Pd8AuZn2 (C2/m) was studied in SevenNet-l3i5 (machine-learned potential) (remark: without LO-TO splitting), where its highest Γ-point phonon frequency equals 190 cm⁻¹.

orthorhombic KBa2BiO5 (Immm, #71) was studied in DFT (PBEsol) (remark: without LO-TO splitting), where its highest Γ-point phonon frequency equals 545 cm⁻¹.

Within PET-MAD-S 1.6 (machine-learned potential), tetragonal K2NaCdF6 (I4/m, #87) (remark: without LO-TO splitting) is found to have a highest Γ-point phonon frequency of 457 cm⁻¹.

Within DFT (PBEsol), hexagonal Y6GaSn2 (P-62m, #189) (remark: without LO-TO splitting) is found to have a highest Γ-point phonon frequency of 182 cm⁻¹.

tetragonal PdAgZn2 (P4/mmm, #123) was studied in DFT (PBEsol) (remark: without LO-TO splitting), where its highest Γ-point phonon frequency equals 196 cm⁻¹.

orthorhombic Nb3WMo2 (Imma, #74) was studied in PET-OMAD-S (machine-learned potential) (remark: without LO-TO splitting), where its highest Γ-point phonon frequency equals 246 cm⁻¹.

hexagonal Y2SnC (P63/mmc, #194) was studied in DFT (PBEsol) (remark: without LO-TO splitting), where its highest Γ-point phonon frequency equals 491 cm⁻¹.

tetragonal TiV2 (I4/mmm, #139) was studied in MEAM (force field) (remark: doubtful: it relaxed to a cell whose proportions differ from the given one's by over 8%; without LO-TO splitting), where its highest Γ-point phonon frequency equals 322 cm⁻¹.

Y4PdAg2Ga (R-3m) was studied in PET-OMAD-S (machine-learned potential) (remark: without LO-TO splitting), where its highest Γ-point phonon frequency equals 161 cm⁻¹.

tetragonal Ta4MnSi (P4/mcc, #124) was studied in SevenNet-l3i5 (machine-learned potential) (remark: without LO-TO splitting), where its highest Γ-point phonon frequency equals 389 cm⁻¹.

tetragonal Cs2TiClBr5 (I4mm, #107) was studied in PET-OMat-S+D3(BJ) (machine-learned potential) (remark: without LO-TO splitting), where its highest Γ-point phonon frequency equals 306 cm⁻¹.

monoclinic Lu2Ge2O7 (C2/m, #12) was studied in DFT (PBEsol) (remark: without LO-TO splitting), where its highest Γ-point phonon frequency equals 953 cm⁻¹.

Within PET-OMat-S (machine-learned potential), hexagonal Hf2AlB6 (P6/mmm, #191) (remark: without LO-TO splitting) is found to have a highest Γ-point phonon frequency of 865 cm⁻¹.

monoclinic Ge3As2P (C2/m, #12) was studied in rVV10 (remark: without LO-TO splitting), where its highest Γ-point phonon frequency equals 334 cm⁻¹.

hexagonal V4AgGaC2 (P-6m2, #187) was studied in MACE-MPA-0 (machine-learned potential) (remark: without LO-TO splitting), where its highest Γ-point phonon frequency equals 525 cm⁻¹.

Within MACE-MPA-0 (machine-learned potential), tetragonal Pd2Zn5 (P4/mbm, #127) (remark: without LO-TO splitting) is found to have a highest Γ-point phonon frequency of 209 cm⁻¹.

orthorhombic ScTaO4 (Pmn21, #31) was studied in SevenNet-0+D3(BJ) (machine-learned potential) (remark: without LO-TO splitting), where its highest Γ-point phonon frequency equals 988 cm⁻¹.

Within EAM (force field), tetragonal Fe4NiAl5 (P4/mmm, #123) (remark: without LO-TO splitting) is found to have a highest Γ-point phonon frequency of 281 cm⁻¹.

orthorhombic La3Pd3Ge (Imm2, #44) was studied in DFT (PBEsol) (remark: without LO-TO splitting), where its highest Γ-point phonon frequency equals 228 cm⁻¹.

Within MACE-MPA-0 (machine-learned potential), monoclinic Au3InGaSb (P21/m, #11) (remark: without LO-TO splitting) is found to have a highest Γ-point phonon frequency of 142 cm⁻¹.

Within SevenNet-l3i5 (machine-learned potential), orthorhombic TaNbGe (Pnma, #62) (remark: without LO-TO splitting) is found to have a highest Γ-point phonon frequency of 272 cm⁻¹.

hexagonal Zr4GeC2S (P-6m2, #187) was studied in PET-OMAD-S (machine-learned potential) (remark: without LO-TO splitting), where its highest Γ-point phonon frequency equals 580 cm⁻¹.

triclinic Ag13In2 (P-1, #2) was studied in PET-OMAD-S (machine-learned potential) (remark: without LO-TO splitting), where its highest Γ-point phonon frequency equals 164 cm⁻¹.

Within SevenNet-0 (machine-learned potential), AuCuSi (F-43m) (remark: without LO-TO splitting) is found to have a highest Γ-point phonon frequency of 235 cm⁻¹.